Computed values

DFT-PBE gives Ta7Co6 [R-3m] a near-Fermi-level density of states (DOS, window half-width ≈ 0.4 eV) of 1.068 states/eV per atom.

DFT (r2SCAN) gives ZrOs₂ [P6₃/mmc] (+1.2% equibiaxial strain in (0001)) a near-Fermi-level density of states (DOS, window half-width ≈ 0.4 eV) of 0.885 states/eV per atom, a strain energy Es of 6.730 meV atom⁻¹ and a direction-averaged in-plane stress σip (positive for tension) of 5.100 GPa.

DFT (LDA) predicts that Sn₄Si₄C₅Ge₃ [Pm] (-2.25% equibiaxial strain in (100)) has a near-Fermi-level density of states (DOS, window half-width ≈ 0.4 eV) of 0.145 states/eV per atom.

DFT (r2SCAN) predicts that PtPb2 [P31m] has a near-Fermi-level density of states (DOS, window half-width ≈ 0.4 eV) of 0.515 states/eV per atom.